Simulation summary

LAK on r2SCAN geometries predicts that an In atom (neighbours O at 2.10, 2.13, 2.16, 2.25 and 2.39 Å; nearest metal Zn at 3.19 Å; 3.67 Å from the defect) at an O vacancy (charge +1; the missing O was bonded to 1 In, 1 Ga and 2 Zn; nearest metals Ga at 2.0 Å, In at 2.1 Å, Zn at 2.7 Å, Zn at 2.8 Å and In at 3.3 Å) in reduced-density amorphous InGaZnO$_{4}$ (ρ = 4.75 g cm⁻³) (remark: a learned potential made the glass; this form is never the stable one in HSE06) has a s-orbital spin population in the atom's PAW sphere of 0.025 electrons, an α minus β p-electron population in the atom's PAW sphere of 0.021 electrons and a d component of the site-projected spin magnetisation (PAW sphere) of 0.009 electrons.